Computed values

Zr4ZnN5 (P2/m); r2SCAN-L; formation energy from the elements: -1.49 eV/atom
AlZnNd3O7 (P6_3); r2SCAN; formation energy from the elements: -3.20 eV/atom